First-principles data

r2SCAN predicts that BaSr2CdFe2O6 in Cm has a net magnetic moment of 0.63 μB/atom.